Computed values

Calculations on trigonal ordered WSe₁.₅Te₀.₅ in P3m1, No. 156 ([112̄0] axis strained uniaxially by -2%) with rev-vdW-DF2 yield an a-axis length of 3.351 Å, a cell parameter along the c axis of 13.40 Å, a calculated density of 9.444 g/cm^3, a mean distance to the closest neighbouring atom of 2.572 Å, a min. W–1NN distance of 2.539 Å and a longest W bond length in the first coordination shell of 2.726 Å.